Computed values

compound & symmetry & functional & polarization anisotropy of the absorption onset [eV] & high-frequency dielectric constant ε$_∞$ in the independent-particle approximation \\
\hline
CdK$_4$P$_2$ & R-3m & r2SCAN with independent particles and HSE06's gap & 0.25 & 5.04 \\